With MACE-MPA-0 (machine-learned potential), we obtain for Cu2AgSbTe4 in C2/m (remark: doubtful: the cell and its end members may not have kept one structure) an Ag3SbTe4–Cu3SbTe4 mixing energy (C2/m endmembers as reference) of 14.87 meV/atom.